DFT results

La2RuAlO6 (space group R-3) / PBE / magnetization M 0.10 Bohr magnetons per atom
SnGeSi2O8 (space group No. 1), under biaxial strain of +2.4% in the (001) plane, other dimensions fixed / PBEsol / ⟨d_NN⟩ 1.683 Å / minimum first-shell distance around O 1.618 Å / maximum first-shell bond length around oxygen 1.961 Å
orthorhombic tridymite (SiO2) (space group C2221), +0.75% biaxial strain in the (001) plane / HSE06@PBE / computed VBM–CBM gap 7.39 eV; vs lab value: unstrained SiO2 (phase not stated): band gap 9.1 eV (298 K)
SrCo2 (space group No. 227) / r2SCAN / V/N 17.4 A^3/atom
RhPtCuAl (space group F-43m), at 6 GPa / PBEsol / V/N 13.4 A^3/atom
In3Ga2AlP6 (space group No. 8) / PET-MAD-S 1.6 (machine-learned potential) / E_form -0.45 eV per atom
TiTa (space group P4/mmm) / PW91 / density of states N(E) averaged over approximately E_F ± 0.2 eV 1.564 states/eV per atom
Bi2RuScO6 (space group R3) / LDA / density of states N(E) averaged over approximately E_F ± 0.2 eV 0.461 states/eV per atom / electron spin polarization in an energy window around E_F -76.47 % / largest local spin magnetic moment μ_spin 0.721 μB
SnZnO2 (space group No. 99) / r²SCAN+rVV10 / electron effective mass 0.50 m0
Ag2CuAl (space group No. 123), under 16 GPa / EAM (force field) (remark: without LO-TO splitting) / ω_max(Γ) 323 1/cm
TlGa3AlP5 (space group No. 160) / r2SCAN / computed smallest valence-to-conduction band gap at the same k-point 0.982 eV
GeBiSb3Te7 (space group P3m1) / PET-OMAD-S (machine-learned potential) (remark: doubtful: it includes the strain energy of another functional's geometry) / E_form -0.14 eV per atom
K2TeO3 (space group No. 147), under biaxial strain of -4.5% in the (0001) plane, other dimensions fixed / LAK / computed VBM–CBM gap 3.86 eV
InBAsP (space group No. 25) / PBE (remark: doubtful) / density of states N(E) averaged over approximately E_F ± 0.2 eV 0.081 states/eV per atom
MoFe (space group No. 67) / PBEsol / V/N 13.3 A^3/atom
hexagonal VB2, under biaxial strain of -3% in the (0001) plane, other dimensions fixed / MACE-MPA-0 (machine-learned potential) / lowest optical phonon frequency at Γ (imaginary shown as negative) 455.8 1/cm